Simulation summary

At the r2SCAN+rVV10 level, La7ReCl12 [R-3] shows a magnetic moment per atom of 0.00 Bohr magnetons per atom.
At the r²SCAN level, Ba4Pu3O10 [I4/mmm] shows a calculated SOC-corrected band gap of 0.83 eV.
According to HSE06 with spin–orbit coupling, Cu2ZnSnS4 (CZTS) [P-42c] has a thermopower S (undoped, T = 600 K) of -606 μV K⁻¹.
According to r²SCAN, PtAg5Zn6 [Immm] has an electric field gradient Vzz at Pt of 2.06 ×10²¹ V/m² and an asymmetry parameter of the electric field gradient at Pt of 0.29.
At the r2SCAN with HSE06 band edges level, interstitial Zr in HfZrO4 [P-1] (in the growth that favours it most) (remark: further charges may be stable) shows a defect formation energy at the valence band maximum (q = +1) of 0.29 eV.
According to r2SCAN+rVV10, K2HgSnSe4 [I-42m] has an rms atomic displacement of potassium per Cartesian direction at 0 K of 0.066 Å, an rms atomic displacement of mercury per Cartesian direction at 0 K of 0.046 Å, an rms atomic displacement of tin per Cartesian direction at 0 K of 0.040 Å and an rms atomic displacement of selenium per Cartesian direction at 0 K of 0.047 Å.
At the r2SCAN+rVV10 level, OsTe2Cl12 [P-1] shows an electric field gradient Vzz at Os of 31.5 ×10²¹ V/m², an asymmetry parameter of the electric field gradient at Os of 0.68, a modulus of the osmium nuclear quadrupole coupling e²Qq/h of 655 MHz and a highest-frequency Os NQR line of 351 MHz.
According to r2SCAN with HSE06 band edges, Sc replacing Zr in NASICON-type rubidium zirconium phosphate (in the growth that favours it most) (remark: further charges may be stable) has a formation energy for EF in the middle of the band gap of -0.15 eV.
According to r2SCAN+rVV10 with HSE06 band edges, R-3m TlBiS2(0001) on Fm-3m Na2S(111) (remark: this method missed its lab check) has a conduction-band offset (TlBiS2 minus Na2S) of -1.78 eV.
According to GW (G0W0@r2SCAN), Zr2Pd2InBi [I-42d] has a calculated E_gap of 0.52 eV.
According to r²SCAN, Na3FeO4 (sodium ferrate(V)) [P2/c] has a mean-field estimate of the ordering temperature of 107 K and a magnon bandwidth of 16 meV.
At the r²SCAN level, Ir-193 Mossbauer data on Ba2Ir2In [Immm] shows an Ir Mössbauer ΔEQ of -2.06 mm/s, an electric field gradient Vzz at Ir of -12.0 ×10²¹ V/m² and an asymmetry parameter of the electric field gradient at Ir of 0.87.
According to HSE06 with spin–orbit coupling, p-type carriers in Sb4Se3 [R-3m] has a S (600 K, doping 1e+21 cm⁻³) of -2 μV K⁻¹.
At the r2SCAN+rVV10 level, Y4OsCl4 [C2/c] shows an electric field gradient Vzz at Os of 15.3 ×10²¹ V/m², an asymmetry parameter of the electric field gradient at Os of 0.13, a modulus of the osmium nuclear quadrupole coupling e²Qq/h of 318 MHz and a highest-frequency Os NQR line of 160 MHz.
According to r²SCAN, Mo2FePt [P4/mmm] has an antiferromagnetic transition temperature of 170 K, a mean-field estimate of the ordering temperature of 287 K, a Weiss temperature θW of -679 K and a magnon bandwidth of 113 meV.
At the r2SCAN+U+rVV10 level, FeSn2F6 [P-1] shows an rms displacement of Fe along the a axis at 298 K of 0.159 Å, a r.m.s. amplitude of vibration of iron parallel to the b axis at 298 K of 0.093 Å, a u_rms,∥c(Fe, 298 K) of 0.095 Å, an rms displacement of Sn along the a axis at 298 K of 0.127 Å, a r.m.s. amplitude of vibration of tin parallel to the b axis at 298 K of 0.121 Å and a u_rms,∥c(Sn, 298 K) of 0.121 Å.
According to r²SCAN, Pd2AuGa [P4/mmm] has a modulus of the gold nuclear quadrupole coupling e²Qq/h of 231 MHz and a highest-frequency Au NQR line of 115 MHz.
At the r²SCAN level, a neutral vacancy on the vanadium sublattice in GeV4Se8 [I-4m2] (V-rich) (remark: ends as Ge on V's site, 4.4 Å from a vacancy of Ge) shows an energy of formation of 2.62 eV.
At the r²SCAN level, VCrRhPt [I-4m2] shows an electric field gradient Vzz at Pt of 6.63 ×10²¹ V/m² and an asymmetry parameter of the electric field gradient at Pt of 0.00.
At the r2SCAN+rVV10 shifted to the HSE06 gap level, LiBaPuS3 [P21/m] shows a long-wavelength refractive index of 2.28, an electronic dielectric constant of 5.20, a refractive index at a wavelength of 589 nm of 2.62, a birefringence in the long-wavelength limit of 0.177, a birefringence at 589 nm of 0.485 and a direct absorption onset at α = 1 μm⁻¹ of 1.94 eV.
At the HSE06 with spin–orbit coupling level, holes in RbBrO3 [R3m] shows a S (900 K, doping 1e+18 cm⁻³) of 749 μV K⁻¹, a S (900 K, doping 1e+19 cm⁻³) of 551 μV K⁻¹, a S (900 K, doping 1e+20 cm⁻³) of 355 μV K⁻¹ and a S (900 K, doping 1e+21 cm⁻³) of 174 μV K⁻¹.
At the r2SCAN with HSE06 band edges level, Al replacing Ti in TiGe2O6 [C2/c] (in the growth that favours it most) shows a formation energy for EF in the middle of the band gap of 0.99 eV.
At the r²SCAN level, Au-197 Mossbauer data on Sr2Au4Zn5 [Fmmm] shows an Au Mössbauer ΔEQ of -1.42 mm/s, an electric field gradient Vzz at Au of -13.4 ×10²¹ V/m² and an asymmetry parameter of the electric field gradient at Au of 0.09.
At the r²SCAN level, Sr2MgRuO6 [R-3] shows a Dsw of 157 meV Å² and an Aex of 1.0 pJ/m.